Calculated properties

When GaAl2N3 [P63mc] (at 12 GPa) is calculated with r2SCAN meta-GGA (remark: without LO-TO splitting), the ω_max(Γ) is 916 1/cm.